First-principles data

At the PET-MAD level, KOH·2H2O (P4mm, #99) (temperature: 400) shows a linear thermal expansivity α averaged over 300–400 K in MD with a foundation potential of 104.6 ×10⁻⁶ K⁻¹ and a difference between the highest and lowest axial thermal expansion coefficients over 300–400 K from molecular dynamics with a universal machine-learning potential of 215.9 ×10⁻⁶ K⁻¹.